First-principles data

the reaction NH3* → NH2* + H* on Mo(110) precovered with 1.7 C6H6 per nm² (1.75 nm² cell) was studied in harmonic transition-state theory on optB88-vdW//rev-vdW-DF2 (remark: the same calculation in rev-vdW-DF2 missed its lab check on clean surfaces' barriers), where its log10(k_f/s⁻¹) at 200 °C equals 6.5, its log10(k_f/s⁻¹) at 300 °C equals 7.5, its log10(k_f/s⁻¹) at 400 °C equals 8.2 and its log10 of the reverse rate constant in s⁻¹ at 300 °C, per site at unit coverages equals -1.5. an unsupported (001) nanosheet of 6 cation layers taken from the θ polymorph of Al₂O₃ (C2/m) (indexed on a 11.8 × 2.9 × 5.6 Å cell, 2×1 cell, with 2 H2O taken up on each face per 34 Å² cell) was studied in r2SCAN+rVV10 (remark: not checked against measurements), where its avg. M–OH bond length (surface OH, bound to 2 cations) equals 1.84 Å and its Bader group charge averaged over surface OH species with 2-fold cation coordination equals -0.84 e. An O atom (bonded to 1 In, 1 Ga and 2 Zn at 1.91 to 2.27 Å) in underdense amorphous InGaZnO₄ of density 5.24 g/cm³ (defect-free, quenched sample 6) was studied in HSE06 on r2SCAN geometries (remark: such values missed their lab check; a learned potential made the glass), where its ¹⁷O QCC (C_Q) equals -3.86 MHz. Within PBEsol ΔSCF on r2SCAN+rVV10 geometries, a surface O atom (bonded to H and Si, and to Mg of the adsorbate; level with the adsorbate-free surface's top heavy atom) beside the adsorbed product of the step O-Mg(C5H5)* + H2O → O-Mg(OH)* + CpH (earlier: MgCp2 binds at O-H and loses Cp as CpH) on α-cristobalite SiO₂ (101) with silanol number α_OH = 4.9 nm⁻² (single silanols) (coverage 0.61 per nm²) (remark: its lab check passed, but had no case like this; the product may have lower forms) is found to have an O 1s binding energy (referenced to the vacuum level of the adsorbate-free surface, calibrated to one measured line) of 539.86 eV and an O 1s relative binding energy (substrate line set to zero) of 1.91 eV. Within DFT-PBEsol, a single Cu adatom on W(110) with Ta in a quarter of its top layer (remark: not checked against measurements; the added element's arrangement is assumed) is found to have an E_a for hopping along the fast-diffusion direction of 0.495 eV. Within DFT (r2SCAN), monoclinic (P21/c) HfO2 with Gd on 6.25% of the cation sites and F on 3.12% of the anion sites (stress-free, one quasi-random Hf30Gd2O62F2 cell) is found to have a direction-averaged clamped-strain static permittivity of 17.5, a lowest principal clamped static permittivity ε^S of 14.8, an intermediate principal low-frequency dielectric constant at constant strain, ionic plus electronic of 18.1 and a highest principal static relative permittivity at constant strain of 19.7. the gas-phase dissociative electron attachment e⁻ + CH2BrI → CH2I⁻ + Br was studied in CCSD(T)//ωB97X-D3(BJ) (remark: not checked against measurements), where its thermochemical reaction threshold ΔE(0 K) equals 1.58 eV. Within RPBE-D3//r2SCAN+rVV10, AlMe3 adsorbed on Si(100)-(2×1), with one OH and one H on each dimer, and every OH on the same side of the row (coverage 0.85 per nm², intact) (remark: not checked against measurements; at best metastable, as a reacted form is lower in r2SCAN+rVV10) is found to have an adsorption energy with respect to half a free trimethylaluminum dimer of -0.62 eV. A surface Al atom (bonded to 9 Al, and to Cl of the adsorbate; 0.3 Å above the adsorbate-free surface's top heavy atom) beside intact adsorbed AlMe2Cl on pristine aluminum (111) substrate (coverage 0.91 per nm²) was studied in r2SCAN+rVV10, where its Al-Al bond length (min) equals 2.82 Å, its maximum bond distance r_max(Al–Al) equals 3.01 Å and its aluminum–chlorine bond distance to the adsorbate equals 2.43 Å. Within HSE06 on r2SCAN+rVV10 geometries, wurtzite ZnO alloyed with Mg at 16.7% of the cation sites ((0001) film at -3% biaxial strain, one quasi-random Zn40Mg8O48 cell, lowest unconstrained path found for polarization reversal in 48 formula units) (remark: not checked against measurements) is found to have a ΔE_sw (switching barrier) of 61.0 meV per formula unit. the reaction Ti(CH3NCH2)(N(CH3)2)* → Ti(N(CH3)2)* + CH3NCH2* on N/Ti-terminated TiN(100) was studied in optB88-vdW//rev-vdW-DF2 (remark: this method puts whole depositions too far uphill), where its surface reaction energy ΔE, each adsorbate in its own cell equals 2.09 eV. Within DFT (r2SCAN), an O atom (bonded to 4 In at 2.06 to 2.32 Å) in amorphous In-Ga-O with In:Ga = 3:1 (defect-free, quenched sample 2) (remark: such values missed their lab check; a learned potential made the glass) is found to have a ¹⁷O QCC (C_Q) of 1.71 MHz and a η_Q of 0.80. A suspended (111)-oriented film, 1.86 nm in thickness, of Cu in Fm-3m (9 atomic layers, with 9 O atoms/nm² adsorbed in an ordered layer on the top face, 300 K, current along [1-21]) was studied in RPBE on rescaled r2SCAN geometries (remark: not checked against measurements; functionals differ widely on its moments), where its Sharvin conductance per width G_Sh/W at a Fermi-level offset of -0.2 eV equals 19.9 G₀/nm, its Sharvin conductance per width G_Sh/W at a Fermi-level offset of -0.1 eV equals 20.9 G₀/nm, its Sharvin conductance per width G_Sh/W at a Fermi-level offset of +0.1 eV equals 20.2 G₀/nm and its Sharvin conductance per width G_Sh/W at a Fermi-level offset of +0.2 eV equals 21.2 G₀/nm. Within LAK on r2SCAN geometries, a Zn atom (bonded to 4 O at 1.94 to 2.04 Å) in In-Ga-Zn oxide (amorphous, 2:1:3 metal atomic ratio) (defect-free, quenched sample 1) (remark: such values missed their lab check; a learned potential made the glass) is found to have a nuclear quadrupole coupling constant C_Q of ⁶⁷Zn of -21.8 MHz. An In atom (bonded to 6 O; 3.48 Å from the defect) at interstitial H (charge -1; as H on metal; nearest metals In at 1.8 Å, Ga at 2.2 Å, Ga at 2.7 Å, Zn at 3.1 Å and In at 3.1 Å) in In-Ga-Zn oxide (amorphous, 1:2:1 metal atomic ratio) was studied in LAK on r2SCAN geometries (remark: such values missed their lab check, which had only other elements; a learned potential made the glass; usually not the lowest form at this charge), where its ¹¹⁵In quadrupole coupling C_Q (eQV_zz/h) equals 97 MHz. the splitting of SiCl₂SiCl₃* into SiCl₃* and SiCl₂* on the NiSi₂(111) surface with silicon as the outermost layer was studied in harmonic transition-state theory on rev-vdW-DF2 (remark: this method missed its lab check on barriers; further bonds break past the saddle), where its log10(k_f/s⁻¹) at 200 °C equals 6.9, its log10(k_f/s⁻¹) at 300 °C equals 7.9, its log10(k_f/s⁻¹) at 400 °C equals 8.6 and its log10 of the reverse rate constant in s⁻¹ at 300 °C, per site at unit coverages equals 5.4. The etch step (*Ge)2(*GeF)GeF + HF(g) → (*Ge)2GeF2 + *GeHF (HF breaking the Ge-Ge dimer bond) on fluorine-passivated Ge(100)-2×1 surface with one fluorine atom on each dimer atom (1.28 nm² cell) was studied in r2SCAN+rVV10 (remark: this method missed its lab check on barriers), where its ΔE‡ relative to the adsorbed reactants equals 1.26 eV, its energy of the transition state with respect to the infinitely separated reactants equals 0.75 eV and its E_a (reverse) equals 1.70 eV. Within transition-state theory on optB88-vdW//r2SCAN+rVV10, the reaction N-H* + MoCl5 → N-MoCl4* + HCl at a full inhibitor layer of HCOOH (bound by HCOOH + NH2* → CHO2* + NH3; 4.3 per nm²) on NH₂/NH-terminated amorphous Si₃N₄ (4.3 NH₂/nm², 4.3 NH/nm²) (1.16 nm² cell, gas at 10 Pa) (remark: not checked against measurements; its edge-sharing tetrahedra may be unusually reactive; one patch of a glass that a learned potential made; the slab has a lower form; with estimated vibrations) is found to have a log10 of the site-normalized net reaction rate in s⁻¹ at 250 °C, with competing channels neglected of -0.6, a log10 of the site-normalized net reaction rate in s⁻¹ at 400 °C, with competing channels neglected of -0.6 and a log10 of the site-normalized net reaction rate in s⁻¹ at 550 °C, with competing channels neglected of -0.6. Fe substituting for Ga in zinc-blende GaSb was studied in r2SCAN+rVV10 with HSE06 band edges (remark: an unsure finite-size correction; this method missed its lab check on levels), where its ZPL of the conduction-band-to-defect transition (initial charge state 0) equals 0.57 eV. the gas-phase reaction CCl4 → CCl3 + Cl was studied in CCSD(T)//PBE0-D3(BJ), where its reaction enthalpy for bond cleavage at 298 K equals 281.4 kJ/mol. Within RPBE//r2SCAN+rVV10, the reaction Cl(g) → Cl(surface) on clean Pt(110) surface after uptake of 6.9 Cl atoms/nm² (0.87 nm² cell) (remark: r2SCAN+rVV10 missed its lab check; its electronic state is in doubt; r2SCAN+rVV10's magnetism here may be an artefact) is found to have a mean reaction energy between zero coverage and this coverage of -2.60 eV. Within LDA on PBEsol geometries, randomly placed Si atoms on Cr sites in Cr3Si in Pm-3n (6.2 per 100 lattice sites, or 8% of the Cr sites) is found to have a Fermi-level DOS per atom of 0.73 states/(eV atom). the reaction cyclo[C(C)CCHCHCH]* → CHCHCHC(C)C* on Ni/Si-terminated NiSi(111) was studied in harmonic transition-state theory on optB88-vdW//rev-vdW-DF2 (remark: the same calculation in rev-vdW-DF2 missed its lab check on barriers), where its log10 of the reverse rate constant in s⁻¹ at 300 °C equals 6.7. the aqueous cleavage of the Ge-H bond of GeH(SiH3)F-H (a cluster model of SiGe) by HF (3 further explicit waters, etchant at 1 mol/L, associative path) was studied in LC-ωPBE-D3(BJ)/SMD//B3LYP-D4 (remark: this method missed its lab check), where its ΔG(separated reactants → reactant complex) at 25 °C equals 24.3 kJ/mol, its G_rel of the intermediate (adduct, 25 °C, separated reactants as reference) equals 42.6 kJ/mol, its G(TS2) − G(separated reactants) for Ge–H cleavage with 2 H transfers at 25 °C equals 128.7 kJ/mol and its Gibbs energy ΔG of the post-reactive complex relative to the reactants at infinite separation (25 °C) equals 4.2 kJ/mol. An H atom (neighbours Zn at 1.65 Å (which has 3 O), Zn at 1.73 Å (3 O); nearest O at 2.50 and 2.78 Å) at an O vacancy holding one H (charge 0; as H on metal; the missing O was bonded to 1 Ga and 3 Zn; nearest metals Zn at 1.7 Å, Zn at 2.0 Å, Ga at 2.2 Å, Zn at 2.3 Å and Ga at 3.3 Å) in amorphous Ga-Zn-O with Ga:Zn = 1:1 was studied in LAK on r2SCAN geometries (remark: a learned potential made the glass; this form is never the stable one in HSE06), where its site-projected s spin magnetisation (PAW sphere) equals 0.002 electrons. the reaction IrO(Me-amd)* → Ir(Me-amd)* + O* on Ir(111) (Me-amd: N,N'-dimethylacetamidinate) was studied in optB88-vdW//rev-vdW-DF2 (remark: the same calculation in rev-vdW-DF2 missed its lab check; the barrier may be far too high, as the path may not begin at the reactant's lowest pose), where its forward activation barrier from the adsorbed reactant equals 1.03 eV. Cl on C's site next to N on C's site in 4H-SiC in P63mc (4H polytype, charge 0, on the C site with 4 Si at 1.88 to 1.90 Å) was studied in DFT (r2SCAN) (remark: such values missed their lab check; the frozen core may make Si's shifts 10 to 20% too large), where its initial-state Si 2p core-level shift ΔE_B with respect to the perfect crystal for the atom at 3.9 Å from the defect centre equals -0.68 eV. Within DD-r2SCAN + one-dimensional multiphonon theory with HSE06 coupling, Cu substituting for Hf in HfZrO₄ in Pc (net spin 4 μB at charge +1 and 3 μB at charge 0) (remark: one charge is never the lowest (negative U); the same atoms are lower as another defect; the spin is unsure; the host also self-traps holes; such values missed their lab check badly, and real capture can be far faster) is found to have a direct MPE hole capture cross section at 300 K (initial charge 0) of 3e-15 cm². layered hexagonal phase of GaN containing zinc at 25% and silicon at 25% of the cation sites, constrained to stay flat (stress-free, one quasi-random Ga24Zn12Si12N48 cell) was studied in HSE06 on r2SCAN+rVV10 geometries (remark: not checked against measurements), where its energy relative to the wurtzite-type (B4) structure equals 496.0 meV per formula unit. Within r2SCAN+rVV10, monoclinic (P21/c) HfO2 (clamped to the polar phase's (011) plane at -2% biaxial strain, in its own lowest orientation) is found to have a mean Hf charge state from Bader partitioning, positive for electron loss of 2.73 e and a mean O charge state from Bader partitioning, positive for electron loss of -1.36 e. wurtzite AlN alloyed with In at 33.3% of the cation sites ((0001) film at -2% biaxial strain, one quasi-random Al32In16N48 cell, single domain) was studied in r2SCAN+rVV10 (remark: this method missed its lab check), where its substrate-clamped piezoelectric constant d33,f in the out-of-plane direction equals 2.64 pm/V. Within ωB97M-V//ωB97X-D3(BJ), the gas-phase dissociative electron attachment e⁻ + CoCp(PH3) → Co(PH3)⁻ (rearranged) + Cp (remark: not checked against measurements) is found to have a thermochemical reaction threshold ΔE(0 K) of 2.79 eV.